DD-PBE0 on r²SCAN geometries run on an extra La atom in hydrogenated amorphous silicon nitride (SiN:H) with 20% H, charge +1, mean over cells (remark: not checked against measurements; the glass is a bond-switching model; a lower path may be missing; the guest binds to a flaw of the glass in some cells) finished: barrier for 10 Å migration out of its deepest site = 4.62 eV
transition-state theory on r²SCAN+rVV10 run on isolated Sn adatom at the A-type step (square microfacet) of Cu(111) (remark: this method missed its lab check on barriers) finished: jump rate per path parallel to the step at its foot, 25 °C = 2e+08 s⁻¹, jump rate per path parallel to the step at its foot, 100 °C = 1.2e+09 s⁻¹, jump rate per path parallel to the step at its foot, 250 °C = 1e+10 s⁻¹, jump rate per path parallel to the step at its foot, 400 °C = 3.3e+10 s⁻¹